Calculated properties

[HISS] monoclinic HfO2 [P21/c], C on O's site, on the O site with 3 Hf neighbours at a mean 2.08 Å, net spin 0 μB at charge +6 and 1 μB at charge +5 (remark: it has rearranged away from the named sites; one charge is never the lowest (negative U); an unsure charge correction; such values missed their lab check): spectral width of the emission at T = 0 K (e⁻ capture, initial q = +6) = 0.49 eV